According to vdW-DF-C09, Fe2Co2N (space group P4/mmm, #123) has an average DOS within approximately ±0.2 eV of the Fermi level of 0.931 states/eV per atom, a spin polarization P close to the Fermi level of -41.43 % and a largest atomic spin magnetic moment of 2.311 μ_B.
At the PBEsol level, NiAs-type CrSb (+2.4% (10-10) biaxial strain) shows an average DOS within approximately ±0.2 eV of the Fermi level of 0.573 states/eV per atom, a mean Fermi velocity ⟨vF⟩ of 4.623 10⁵ m/s, a spin polarization P close to the Fermi level of 25.74 %, a largest atomic spin magnetic moment of 2.740 μ_B, an elastic strain energy of 9.021 meV per atom and an average in-plane normal stress (+ tensile, − compressive) of 3.122 GPa. In experiments on unstrained CrSb (B8_1 (NiAs type), P63/mmc), the ordered moment is 2.7 μB (for Cr, given as 2S, below Neel point, neutron diffraction).
According to LDA, ordered Si0.5Sn0.5 (space group P-3m1, #164) (remark: doubtful) has an average DOS within approximately ±0.2 eV of the Fermi level of 0.283 states/eV per atom.
At the LDA level, CrMoN2 (space group R-3m) (on the lattice of CrNbN2) shows an average DOS within approximately ±0.2 eV of the Fermi level of 0.723 states/eV per atom, a mean Fermi velocity ⟨vF⟩ of 3.772 10⁵ m/s, a spin polarization P close to the Fermi level of 18.77 % and a largest atomic spin magnetic moment of 2.135 μ_B.
According to PBE, Nb4CN3 (space group P-3m1, #164) (-2.4% (11-20) biaxial strain) has an average DOS within approximately ±0.2 eV of the Fermi level of 0.300 states/eV per atom, an elastic strain energy of 26.43 meV per atom and an average in-plane normal stress (+ tensile, − compressive) of -16.53 GPa.
At the PW91 level, NbNI (space group P-6m2, #187) shows an average DOS within approximately ±0.2 eV of the Fermi level of 0.696 states/eV per atom.
At the PBE level, PtTi (space group Pm-3m, #221) (at the lattice parameters of NiTi) shows an average DOS within approximately ±0.2 eV of the Fermi level of 1.249 states/eV per atom and a mean Fermi velocity ⟨vF⟩ of 4.452 10⁵ m/s.
At the r²SCAN+SOC level, TaAg2 (space group I4/mmm, #139) (P = 9 GPa) shows an average DOS within approximately ±0.2 eV of the Fermi level of 0.601 states/eV per atom and a mean Fermi velocity ⟨vF⟩ of 6.339 10⁵ m/s.
At the r²SCAN+SOC level, α-Zr (space group P63/mmc) shows an average DOS within approximately ±0.2 eV of the Fermi level of 0.840 states/eV per atom.
According to PBEsol, OsSi (space group Pm-3m, #221) (remark: doubtful) has an average DOS within approximately ±0.2 eV of the Fermi level of 0.160 states/eV per atom.
At the PBEsol level, ThSbS (space group P4/nmm, #129) (at the lattice parameters of ThSbSe) (remark: doubtful) shows an average DOS within approximately ±0.2 eV of the Fermi level of 0.460 states/eV per atom.
According to PBEsol, a freestanding sheet of VHfS2Se2 has an average DOS within approximately ±0.2 eV of the Fermi level of 0.459 states/eV per atom, a spin polarization P close to the Fermi level of 74.31 % and a largest atomic spin magnetic moment of 1.065 μ_B.
At the PBEsol level, LiZnB2 (space group P-6m2, #187) (P = 4 GPa) shows an average DOS within approximately ±0.2 eV of the Fermi level of 0.146 states/eV per atom.
According to PBE, Mn3RhN (space group Pm-3m, #221) (+3.6% (001) biaxial strain) (remark: doubtful) has an average DOS within approximately ±0.2 eV of the Fermi level of 1.522 states/eV per atom, an elastic strain energy of 48.00 meV per atom and an average in-plane normal stress (+ tensile, − compressive) of 18.56 GPa.
At the LDA level, TiZnGa2 (space group P4/mmm, #123) shows an average DOS within approximately ±0.2 eV of the Fermi level of 0.307 states/eV per atom and a mean Fermi velocity ⟨vF⟩ of 6.330 10⁵ m/s.
At the PBE level, Ca3Hf3Al2C2 (space group P-4m2, #115) (uniaxial strain ∥ [110]: +1%) shows an average DOS within approximately ±0.2 eV of the Fermi level of 0.344 states/eV per atom, an elastic strain energy of 1.004 meV per atom and a σ_uniaxial (tensile > 0) of 1.591 GPa.
According to revTPSS, Al4TeSeP2 (space group Fmm2) has an average DOS within approximately ±0.2 eV of the Fermi level of 0.313 states/eV per atom.
According to optB88-vdW, Li2PtGa (space group F-43m, #216) (-1.5% (110) biaxial strain) has an average DOS within approximately ±0.2 eV of the Fermi level of 0.334 states/eV per atom and a mean Fermi velocity ⟨vF⟩ of 8.682 10⁵ m/s.
According to PBE, Pt3Zn (space group Pm-3m, #221) (at the lattice parameters of Ag3Zn) has an average DOS within approximately ±0.2 eV of the Fermi level of 1.087 states/eV per atom and a mean Fermi velocity ⟨vF⟩ of 3.687 10⁵ m/s.
According to LAK, ScInAl2As4 (space group I4/mmm, #139) has an average DOS within approximately ±0.2 eV of the Fermi level of 0.318 states/eV per atom.
According to PBEsol, LaZn (space group Pm-3m, #221) has an average DOS within approximately ±0.2 eV of the Fermi level of 0.994 states/eV per atom, a mean Fermi velocity ⟨vF⟩ of 4.451 10⁵ m/s, a free-carrier plasma energy averaged over all directions of 5.116 eV and a directionally averaged resistivity–mean free path product of 10.69 10⁻¹⁶ Ω m².
According to r2SCAN, PbZn2PSb (space group P4mm) (at 4 GPa) has an average DOS within approximately ±0.2 eV of the Fermi level of 0.394 states/eV per atom.
At the WC level, MoCoSi (space group P-62m, #189) (uniaxial strain ∥ [11-20]: +1.5%) shows an average DOS within approximately ±0.2 eV of the Fermi level of 1.091 states/eV per atom.
At the revPBE level, MoReS4 (space group P-6m2, #187) (P = 2 GPa) shows an average DOS within approximately ±0.2 eV of the Fermi level of 0.517 states/eV per atom.